Calculations on FeHf2Rh (space group #123) with DFT (r2SCAN) yield a R at λ = 450 nm of 45 %, a R at λ = 550 nm of 46 %, a R at λ = 633 nm of 47 % and a R at λ = 650 nm of 48 %.
Calculations on ErK2Te4Tm (space group #10) with r2SCAN+rVV10 yield a per-atom electron population of the occupied Te(5p) states of 4.8 and a centre of gravity of the occupied Te 5p states with respect to the top of the valence band of -1.83 eV.